Calculated properties

Crystal; Space group; Case; Method; Calculated E_g (direct) [eV]
InGa3P2As2; Pm; on the lattice of InGa3P2Sb2; HSE06; 0.402